First-principles data

Crystal	Space group	Theory	Remark	Energy of mixing from Y4Zr3O12 and Y4Hf3O12 in the P-1 structure [meV/atom]
Y4Hf2ZrO12	P1	hybrid DFT (HSE06)	doubtful: it includes the strain energy of another functional's geometry	-0.148